Computed values

| formula | symmetry | system | method | remark | result |
|---|---|---|---|---|---|
| β-silicon nitride | P63/m | Ge substituting for Si complexed with P substituting for Si (Ge(Si)–P(Si)), total magnetization (μB): 0 for q = +1, 1 for q = 0 | HISS | one charge is never the lowest (negative U) | mass-weighted displacement ΔQ between the charge states (+1/0) 2.45 amu^½ Å; largest displacement of an atom between the charge states (+1/0) 0.23 Å |
| zinc-blende boron nitride | - | N-on-B antisite defect (N(B)), total magnetization (μB): 0 for q = 0, 1 for q = -1 | r²SCAN | - | mass-weighted displacement ΔQ between the charge states (0/-1) 1.87 amu^½ Å; largest displacement of an atom between the charge states (0/-1) 0.32 Å |
| alpha-quartz SiO2 | P3221 | Al on Si's site next to Sn on Si's site, net spin 1 μB at charge 0 and 0 μB at charge -1 | HISS | the pair isn't bound at some charges | mass-weighted displacement ΔQ between the charge states (0/-1) 2.93 amu^½ Å; largest displacement of an atom between the charge states (0/-1) 0.19 Å |
| monoclinic hafnium oxide | P21/c | Nb substituting for Hf complexed with Si substituting for Hf (Nb(Hf)–Si(Hf)), total magnetic moment 2 μB for q = -1 and 1 μB for q = -2, metastable configuration at q = -2 | HISS | - | mass-weighted displacement ΔQ between the charge states (-1/-2) 2.59 amu^½ Å; largest displacement of an atom between the charge states (-1/-2) 0.14 Å |
| cubic indium oxide | - | Pd substituting for In (Pd(In)), In sublattice position coordinated by 6 O atoms, mean separation 2.18 Å, total spin magnetization 0 μB (charge state +1), 1 μB (charge state 0) | DD-r2SCAN | - | mass-weighted displacement ΔQ between the charge states (+1/0) 2.22 amu^½ Å; largest displacement of an atom between the charge states (+1/0) 0.26 Å |
| diamond-cubic Ge | Fd-3m | C on Ge's site next to C on Ge's site, net spin 1 μB at charge -1 and 0 μB at charge -2 | HISS | the spin is unsure; the pair isn't bound at some charges | mass-weighted displacement ΔQ between the charge states (-1/-2) 1.58 amu^½ Å; largest displacement of an atom between the charge states (-1/-2) 0.15 Å |
| wurtzite AlN | P63mc | Ca on Al's site next to a vacancy of N, net spin 1 μB at charge +1 and 0 μB at charge 0 | HSE06 | - | mass-weighted displacement ΔQ between the charge states (+1/0) 3.42 amu^½ Å; largest displacement of an atom between the charge states (+1/0) 0.52 Å |
| interstitial H near the interface of amorphous SiO2 on β-Ga2O3(010) | - | 1.6 Å into the amorphous SiO2 from interface 2, bonded to 1 O at charge +1, bonded to 1 Ga at charge -1 | HSE06 | one site in one model; its depth differs with its charge; this method missed its lab check; includes rebonding | mass-weighted displacement ΔQ between the charge states (+1/-1) 8.9 amu^½ Å |
| zinc-blende Si0.5Ge0.5 | - | H in an interstitial position complexed with O in an interstitial position (H(i)–O(i)), ordered-alloy cell, N↑ − N↓ equivalent to 1 μB with defect charge 0 and 0 μB with defect charge -1 | DD-r2SCAN | one charge is never the lowest (negative U) | mass-weighted displacement ΔQ between the charge states (0/-1) 3.62 amu^½ Å; largest displacement of an atom between the charge states (0/-1) 0.34 Å |
| baddeleyite (zirconia) | - | Ir substituting for Zr (Ir(Zr)), total magnetization (μB): 1 for q = 0, 0 for q = -1 | r²SCAN | - | mass-weighted displacement ΔQ between the charge states (0/-1) 1.70 amu^½ Å; largest displacement of an atom between the charge states (0/-1) 0.12 Å |
| 4H-SiC | P63mc | Si on C's site next to interstitial F, on the quasi-cubic site of C, net spin 1 μB at charge +2 and 0 μB at charge +1, in a metastable form at charge +1 | HSE06 | one charge is never the lowest (negative U) | mass-weighted displacement ΔQ between the charge states (+2/+1) 1.81 amu^½ Å; largest displacement of an atom between the charge states (+2/+1) 0.22 Å |
| C | Fd-3m | Pt on C's site, net spin 0 μB at charge 0 and 1 μB at charge -1, in a metastable form at charge -1 | HISS | the spin is unsure | mass-weighted displacement ΔQ between the charge states (0/-1) 0.91 amu^½ Å; largest displacement of an atom between the charge states (0/-1) 0.07 Å |
| rhombohedral LaAlO3 | R-3c | Co on Al's site, net spin 1 μB at charge +1 and 0 μB at charge 0 | r²SCAN | - | mass-weighted displacement ΔQ between the charge states (+1/0) 1.38 amu^½ Å; largest displacement of an atom between the charge states (+1/0) 0.04 Å |
| magnesium oxide | Fm-3m | Hg substituting for Mg (Hg(Mg)), total magnetization (μB): 0 for q = 0, 1 for q = -1 | HISS | - | mass-weighted displacement ΔQ between the charge states (0/-1) 1.27 amu^½ Å; largest displacement of an atom between the charge states (0/-1) 0.10 Å |
| wurtzite ZnO | P63mc | Cu on Zn's site next to a vacancy of O, net spin 1 μB at charge 0 and 0 μB at charge -1 | r²SCAN | one charge is never the lowest (negative U) | mass-weighted displacement ΔQ between the charge states (0/-1) 2.83 amu^½ Å; largest displacement of an atom between the charge states (0/-1) 0.23 Å |
| interstitial H near Si3N4 on polar GaN faces | - | Ga-face (0001) GaN against a-Si3N4, interface 1, 5.0 Å into the amorphous side, neighbours 1 N (charge +1) or 1 Si (charge -1) | HSE06 | one site in one model; one charge is only metastable; its depth differs with its charge; this method missed its lab check; includes rebonding | mass-weighted displacement ΔQ between the charge states (+1/0) 6.1 amu^½ Å |
| zinc-blende ZnS | F-43m | Ag substituting for Zn (Ag(Zn)), total magnetization (μB): 1 for q = 0, 0 for q = -1 | HISS | - | mass-weighted displacement ΔQ between the charge states (0/-1) 1.91 amu^½ Å; largest displacement of an atom between the charge states (0/-1) 0.09 Å |
| wurtzite GaN | P63mc | Al on Ga's site next to a vacancy of N, net spin 0 μB at charge +3 and 1 μB at charge +2 | HSE06 | one charge is never the lowest (negative U); the pair isn't bound at some charges | mass-weighted displacement ΔQ between the charge states (+3/+2) 3.94 amu^½ Å; largest displacement of an atom between the charge states (+3/+2) 0.32 Å |
| IGZO | P2/m | Li substituting for Zn complexed with N substituting for O (Li(Zn)–N(O)), ordered cation arrangement, O site bonded to 2 Ga and 2 Zn at 2.03 Å on average, net magnetization 1 μB (q = +1), 0 μB (q = 0) | HISS | one charge is never the lowest (negative U) | mass-weighted displacement ΔQ between the charge states (+1/0) 3.43 amu^½ Å; largest displacement of an atom between the charge states (+1/0) 0.25 Å |
| alpha-alumina | R-3c | Ag substituting for Al (Ag(Al)), total magnetization (μB): 2 for q = 0, 1 for q = -1 | HISS | - | mass-weighted displacement ΔQ between the charge states (0/-1) 1.83 amu^½ Å; largest displacement of an atom between the charge states (0/-1) 0.15 Å |
| diamond cubic silicon | - | substitutional Pt dopant complexed with Li in an interstitial position (Pt(Si)–Li(i)), total magnetization (μB): 0 for q = +1, 1 for q = 0 | HSE06 | the spin is unsure | mass-weighted displacement ΔQ between the charge states (+1/0) 1.50 amu^½ Å; largest displacement of an atom between the charge states (+1/0) 0.09 Å |
| α-calcium fluoride | - | H in an interstitial position (H(i)), total magnetization (μB): 1 for q = 0, 0 for q = -1 | r²SCAN | one charge is never the lowest (negative U) | mass-weighted displacement ΔQ between the charge states (0/-1) 2.74 amu^½ Å; largest displacement of an atom between the charge states (0/-1) 0.14 Å |
| zinc-blende GaP | F-43m | Hf on Ga's site, net spin 1 μB at charge 0 and 2 μB at charge -1 | r²SCAN | - | mass-weighted displacement ΔQ between the charge states (0/-1) 1.01 amu^½ Å; largest displacement of an atom between the charge states (0/-1) 0.04 Å |
| gallium vacancy in the vicinity of the interface between a pseudomorphic Al0.5Ga0.5N layer and GaN(0001) | - | 1.0-Å depth in Al0.5Ga0.5N relative to interface 2, where Al0.5Ga0.5N meets the (000-1) N-face of GaN, 4 bonds to N | HSE06 | one site in one model; the defect moves or rebonds away from this site; this method missed its lab check; includes rebonding | mass-weighted displacement ΔQ between the charge states (+3/0) 11.2 amu^½ Å |